Q: What does r2SCAN on r2SCAN+rVV10 geometries give for a vacuum-separated ZrO₂ (112) slab containing 8 cation planes and constructed from the tetragonal structure (space group P42/nmc) (orientation given for a 3.6 × 3.6 × 5.2 Å bulk cell, top and bottom each with 1 × (O exchanged for 2 F) per 37 Å²) (remark: not checked against measurements; it may have no barrier to the lower form; only metastable)?
A: The specific surface energy (mean of both faces, relative to the crystal and free HF and H2O at 0 K) is 0.31 J m-2, the relative energy (references: monoclinic P21/c bulk, free HF and free H₂O, 0 K) is 168.3 meV per cation, the reaction energy relative to the bare film per O replaced by 2 F, consuming HF and releasing H₂O (negative if favorable) is -3.243 eV and the absolute value of the vacuum-level discontinuity across the film is 0.01 eV.

Task: estimate the r2SCAN+rVV10 result for a free-standing (111) film of 5 cation layers cut from monoclinic (P21/c) Hf0.5Zr0.5O2 (Hf and Zr in alternate planes, with 1 × (O replaced by 2 Cl) on each face per 49 Å² cell) (remark: not checked against measurements).
Answer: specific surface energy (mean of both faces, relative to the crystal and free HCl and H2O at 0 K) 1.06 J m-2, relative energy (references: monoclinic P21/c bulk, free HCl and free H₂O, 0 K) 324.6 meV per cation, reaction energy relative to the bare film per O replaced by 2 Cl, consuming HCl and releasing H₂O (negative if favorable) -1.779 eV, absolute value of the vacuum-level discontinuity across the film 0.01 eV and IE shift vs. bare film (from bulk Ev, avg. of both faces) 1.04 eV

Task: estimate the one-shot HSE06 on r2SCAN+rVV10 orbitals and geometries result for a vacuum-separated HfO₂ (101) slab containing 8 cation planes and constructed from the tetragonal structure (space group P42/nmc) (orientation given for a 3.6 × 3.6 × 5.2 Å bulk cell, top and bottom each with 4 × (O exchanged for 2 F) per 45 Å²) (remark: not checked against measurements; it may have no barrier to the lower form; only metastable).
Answer: specific surface energy (mean of both faces, relative to the crystal and free HF and H2O at 0 K) -0.82 J m-2, relative energy (references: monoclinic P21/c bulk, free HF and free H₂O, 0 K) 13.1 meV per cation, reaction energy relative to the bare film per O replaced by 2 F, consuming HF and releasing H₂O (negative if favorable) -1.407 eV and IE shift vs. bare film (from bulk Ev, avg. of both faces) 0.54 eV